Simulation summary

1. Ru(PF2)2* fragmentation step giving Ru(PF2)* + PF2* on an Ru(0001) slab: harmonic transition-state theory on rev-vdW-DF2 (remark: this method missed its lab check on barriers; the saddle has no imaginary mode on a rigid slab) log10 of the forward rate constant in s⁻¹ at 200 °C 9.2, log10 of the forward rate constant in s⁻¹ at 300 °C 9.8, log10 of the forward rate constant in s⁻¹ at 400 °C 10.2, log10 of the reverse rate constant in s⁻¹ at 300 °C, per site at unit coverages 11.1
2. elementary step cyclo[CH(O)CHCHCHCH]* → cyclo[CCHCH(O)CHCH]* + H* on the W(110) surface: harmonic transition-state theory on RPBE//rev-vdW-DF2 log10 of the forward rate constant in s⁻¹ at 200 °C 5.7, log10 of the forward rate constant in s⁻¹ at 300 °C 7.0, log10 of the forward rate constant in s⁻¹ at 400 °C 8.0, log10 of the reverse rate constant in s⁻¹ at 300 °C, per site at unit coverages 4.4
3. the reaction SiFI* → SiF* + I* on Si-terminated TaSi2(10-12): harmonic transition-state theory on optB88-vdW//rev-vdW-DF2 (remark: the same calculation in rev-vdW-DF2 missed its lab check on barriers) log10 of the forward rate constant in s⁻¹ at 200 °C 11.6, log10 of the forward rate constant in s⁻¹ at 300 °C 11.8, log10 of the forward rate constant in s⁻¹ at 400 °C 11.9
4. Mo(CO)6* + O* → Mo(CO)5* + CO2* on Mo(321): harmonic transition-state theory on rev-vdW-DF2 (remark: this method missed its lab check on barriers; a lower path, on which other bonds change too, may exist) 200 °C forward rate constant per site at unit coverages, log10(k/s⁻¹) -11.7, 300 °C forward rate constant per site at unit coverages, log10(k/s⁻¹) -7.5, 400 °C forward rate constant per site at unit coverages, log10(k/s⁻¹) -4.5, log10 of the reverse rate constant in s⁻¹ at 300 °C, per site at unit coverages -5.9
5. *CH3CH(CH3)N → *CH3C(CH3)N + *H on theta-CuAl2(001) (Al-terminated): harmonic transition-state theory on RPBE//rev-vdW-DF2 log10 of the forward rate constant in s⁻¹ at 200 °C 2.9, log10 of the forward rate constant in s⁻¹ at 300 °C 4.6, log10 of the forward rate constant in s⁻¹ at 400 °C 5.9, log10 of the reverse rate constant in s⁻¹ at 300 °C, per site at unit coverages 11.7
6. loss of one H atom from adsorbed C2H6 to the surface, forming C2H5* and H*, on Si-terminated CoSi2(111): harmonic transition-state theory on r2SCAN+rVV10//rev-vdW-DF2 (remark: the same calculation in rev-vdW-DF2 missed its lab check on barriers) log10 of the forward rate constant in s⁻¹ at 200 °C 1.2, log10 of the forward rate constant in s⁻¹ at 300 °C 2.9, log10 of the forward rate constant in s⁻¹ at 400 °C 4.1, log10 of the reverse rate constant in s⁻¹ at 300 °C, per site at unit coverages 0.8, reactive sticking coefficient at 300 °C (log10) -9.3
7. loss of one H atom from adsorbed Ti(CH3) to the surface, forming Ti(CH2)* and H*, on Al-terminated Al3Ti(110): harmonic transition-state theory on RPBE//rev-vdW-DF2 (remark: the barrier may be too low, as DFT didn't follow the whole path) log10 of the forward rate constant in s⁻¹ at 200 °C 4.8, log10 of the forward rate constant in s⁻¹ at 300 °C 6.1, log10 of the forward rate constant in s⁻¹ at 400 °C 7.1
8. loss of one F atom from adsorbed Al(CH3)F to the surface, forming Al(CH3)* and F*, on Al-terminated Al3Ta(110): harmonic transition-state theory on RPBE//rev-vdW-DF2 log10 of the forward rate constant in s⁻¹ at 200 °C 7.1, log10 of the forward rate constant in s⁻¹ at 300 °C 8.3, log10 of the forward rate constant in s⁻¹ at 400 °C 9.1, log10 of the reverse rate constant in s⁻¹ at 300 °C, per site at unit coverages 13.1
9. elementary step WBr5* + SiCl3* → WBr4* + SiBrCl3* on Si-terminated tetragonal WSi2(112): harmonic transition-state theory on RPBE//rev-vdW-DF2 (remark: further bonds break past the saddle) 200 °C forward rate constant per site at unit coverages, log10(k/s⁻¹) -9.2, 300 °C forward rate constant per site at unit coverages, log10(k/s⁻¹) -5.5, 400 °C forward rate constant per site at unit coverages, log10(k/s⁻¹) -2.9
10. reaction Ni(iPr-amd)2* → Ni(CH3CH(CH2)NC(CH3)NCH(CH3)CH3)(iPr-amd)* + H* on Al/Ni-terminated NiAl(110) precovered with 7.3 CH3 per nm², 1.64 nm² cell, iPr-amd: N,N'-diisopropylacetamidinate: harmonic transition-state theory on optB88-vdW//rev-vdW-DF2 (remark: the same calculation in rev-vdW-DF2 missed its lab check on clean surfaces' barriers; may be too fast, as any rise to the separated fragments isn't counted) log10 of the forward rate constant in s⁻¹ at 200 °C -6.3, log10 of the forward rate constant in s⁻¹ at 300 °C -3.1, log10 of the forward rate constant in s⁻¹ at 400 °C -0.8, decadic logarithm of the reactive sticking coefficient at 300 °C in the absence of blocking by the layer -10.1
11. O2(a) → 2 O(a) over Rh(111): harmonic transition-state theory on RPBE//rev-vdW-DF2 log10 of the forward rate constant in s⁻¹ at 200 °C 12.0, log10 of the forward rate constant in s⁻¹ at 300 °C 12.2, log10 of the forward rate constant in s⁻¹ at 400 °C 12.3, log10 of the reverse rate constant in s⁻¹ at 300 °C, per site at unit coverages -10.0, reactive sticking coefficient at 300 °C (log10) 0.0
12. reaction Mo(N(CH3)2)2* + H* → Mo(N(CH3)2)* + HN(CH3)2* on Mo/N-terminated β-Mo2N(001): harmonic transition-state theory on r2SCAN+rVV10//rev-vdW-DF2 (remark: the same calculation in rev-vdW-DF2 missed its lab check on barriers; the saddle is only one stage's, and another may be higher; DFT didn't follow the whole path) 200 °C forward rate constant per site at unit coverages, log10(k/s⁻¹) -5.3, 300 °C forward rate constant per site at unit coverages, log10(k/s⁻¹) -2.1, 400 °C forward rate constant per site at unit coverages, log10(k/s⁻¹) 0.2, log10 of the reverse rate constant in s⁻¹ at 300 °C, per site at unit coverages 8.5
13. Mo(C6H6)* dissociation to Mo* + C6H6* over Si-terminated Mo3Si(110): harmonic transition-state theory on rev-vdW-DF2 (remark: this method missed its lab check on barriers; a much lower path may exist; DFT didn't follow the whole path) log10 of the forward rate constant in s⁻¹ at 200 °C -14.0, log10 of the forward rate constant in s⁻¹ at 300 °C -9.6, log10 of the forward rate constant in s⁻¹ at 400 °C -6.4, log10 of the reverse rate constant in s⁻¹ at 300 °C, per site at unit coverages 5.1
14. surface reaction CH3C(O)O_ads → CH2C(O)O_ads + H_ads on single-crystal Cu(111): harmonic transition-state theory on r2SCAN+rVV10//rev-vdW-DF2 (remark: the same calculation in rev-vdW-DF2 missed its lab check on barriers) log10 of the forward rate constant in s⁻¹ at 200 °C -4.7, log10 of the forward rate constant in s⁻¹ at 300 °C -1.8, log10 of the forward rate constant in s⁻¹ at 400 °C 0.3, log10 of the reverse rate constant in s⁻¹ at 300 °C, per site at unit coverages 6.2
15. CH3CH2CH2CH(a) → CH3CH2CH2C(a) + H(a) on the Si-terminated (111) face of TiSi2, Strukturbericht C54: harmonic transition-state theory on RPBE//rev-vdW-DF2 log10 of the forward rate constant in s⁻¹ at 200 °C 8.4, log10 of the forward rate constant in s⁻¹ at 300 °C 9.3, log10 of the forward rate constant in s⁻¹ at 400 °C 9.9, log10 of the reverse rate constant in s⁻¹ at 300 °C, per site at unit coverages 9.2
16. surface reaction CH3NHCH2_ads → CH3NHCH_ads + H_ads on single-crystal Ir(111): harmonic transition-state theory on RPBE//rev-vdW-DF2 log10 of the forward rate constant in s⁻¹ at 200 °C 8.3, log10 of the forward rate constant in s⁻¹ at 300 °C 9.1, log10 of the forward rate constant in s⁻¹ at 400 °C 9.7, log10 of the reverse rate constant in s⁻¹ at 300 °C, per site at unit coverages 7.2